Simulation summary

Within r2SCAN+rVV10, a-Hf₀.₉₅Ta₀.₀₅Ox (remark: a learned potential made the glass) is found to have a mass per unit volume of 9.338 g/cm3, a Young modulus of 140 GPa, a cation coordination number (mean) of 6.35, an average bond length of 2.097 Å and a formation energy per atom (E_form) of -3.68 eV atom⁻¹.

Within r2SCAN+rVV10, a-AlYOx (Al:Y = 72:28) (remark: a learned potential made the glass) is found to have a mass per unit volume of 3.801 g/cm3, a Young modulus of 141 GPa, a cation coordination number (mean) of 5.08, an average bond length of 1.990 Å and a formation energy per atom (E_form) of -3.42 eV atom⁻¹.

Within r²SCAN, amorphous Nb32Zr7Te61 oxide (remark: a learned potential made the glass) is found to have a static k value of 23.4.

Within r2SCAN with HSE06's shift, a-AlLaOx (Al:La = 74:26) (remark: a learned potential made the glass) is found to have a refractive index at 633 nm of 1.793.